Computed values

tetragonal Y4InZn (P4/mmm, no. 123)
functional: WC
lowest optical phonon at the zone centre (negative if imaginary): 70.27 cm⁻¹

GaSF (R3m), at 6 GPa
functional: PET-OMAD-S+D3(BJ) (machine-learned potential)
lowest optical phonon at the zone centre (negative if imaginary): 75.29 cm⁻¹

MoSSe (Cm)
functional: CHGNet 0.3.0+D3(BJ) (machine-learned potential)
lowest optical phonon at the zone centre (negative if imaginary): 113.5 cm⁻¹

monoclinic AgAuS2 (C2/m, no. 12), ε_[100] = -1%, uniaxial
functional: DFT (LDA)
lowest optical phonon at the zone centre (negative if imaginary): 61.54 cm⁻¹

Ge3Sn6C (R3m)
functional: DFT-PBEsol
lowest optical phonon at the zone centre (negative if imaginary): 26.01 cm⁻¹

Ag2Ga2S3Te (C2), -0.75% biaxial strain in the (010) plane
functional: DFT-HSE06
lowest optical phonon at the zone centre (negative if imaginary): 33.45 cm⁻¹

hexagonal KGeSb (P63mc, no. 186)
functional: DFT-r2SCAN
lowest optical phonon at the zone centre (negative if imaginary): 36.30 cm⁻¹

AgCuZnSiSe4 (I-4), -1% biaxial strain in the (100) plane
functional: DFT-PBEsol
lowest optical phonon at the zone centre (negative if imaginary): 42.32 cm⁻¹

monoclinic CaZnSn (C2/m, no. 12)
functional: DFT-PBEsol
lowest optical phonon at the zone centre (negative if imaginary): 67.13 cm⁻¹
electron-phonon coupling constant λ: 0.444
electrons' mean free path at 300 K: 5.870 nm

tetragonal Ta2W (I4/mmm, no. 139)
functional: DFT-r2SCAN
lowest optical phonon at the zone centre (negative if imaginary): 145.7 cm⁻¹

orthorhombic W2CuPd3 (Pmm2, no. 25)
functional: DFT-PBEsol
lowest optical phonon at the zone centre (negative if imaginary): 66.63 cm⁻¹

orthorhombic LaZnGa (Ima2, no. 46)
functional: DFT-PBEsol
lowest optical phonon at the zone centre (negative if imaginary): 65.50 cm⁻¹
electron-phonon coupling constant λ: 0.273
electrons' mean free path at 300 K: 6.863 nm

cubic Na3Sb, ε_[001] = -1%, uniaxial
functional: DFT-PBEsol
lowest optical phonon at the zone centre (negative if imaginary): 85.97 cm⁻¹

KYRuH6 (F-43m)
functional: N12
lowest optical phonon at the zone centre (negative if imaginary): 117.2 cm⁻¹
mean electronic relative permittivity: 5.300
long-wavelength refractive index (mean over directions): 2.302
birefringence (extraordinary less ordinary index): 0.000

rhombohedral PtNi2Si4 (R-3m, no. 166), at a pressure of 6 GPa
functional: DFT-r2SCAN
lowest optical phonon at the zone centre (negative if imaginary): 77.01 cm⁻¹

V2TiSiC4 (P3m1), +2.25% uniaxial strain along [0001]
functional: GFN1-xTB (tight binding)
lowest optical phonon at the zone centre (negative if imaginary): 73.39 cm⁻¹